Computed values

Formula & Symmetry & Case & Method & Density of states within about 0.2 eV of the Fermi level [states/eV per atom] \\
\hline
Ca$_{2}$Cu$_{3}$Ge (calcium copper germanide) & P6$_{3}$/mmc, hexagonal & (10$\bar{1}$0) face, thickness t = 9.2 Å & r²SCAN & 0.465 \\